DFT results

| compound | space group | functional | average QTAIM charge of Be [e] | average QTAIM charge of Se [e] | average QTAIM charge of S [e] |
|---|---|---|---|---|---|
| Be2SeS | I-42d | DFT-r2SCAN | 1.66 | -1.61 | -1.70 |